First-principles data

[r2SCAN+rVV10] amorphous SiO2 with a surface OH concentration of 4.1 × 10¹⁴ cm⁻², etch step (*O)SiF3 + HF(g) → *OH + SiF4(g) (HF breaking the last Si-O back bond; once the site has reacted with 2 HF), Si site with initial d(Si–F) = 1.56, 1.57, 1.57 Å and d(Si–O) = 1.60 Å, 1.45 nm² supercell (remark: not checked against measurements; a better way to the gas may need less; one patch of a glass that a learned potential made; one site of one small amorphous model; the surface is metastable, as it has a lower form): desorption energy of the volatile product = 0.41 eV
[r2SCAN+rVV10] H/Si(001)-(2×1), reaction H* + H* → H2(g) (recombinative desorption; both atoms leave one Si atom) with both atoms from the first of two neighbouring top atoms that aren't dimerised (SiH-H and GeH-H), 2.36 nm² supercell (remark: not checked against measurements; includes a rearrangement after desorption): desorption energy of the gas-phase product = -0.22 eV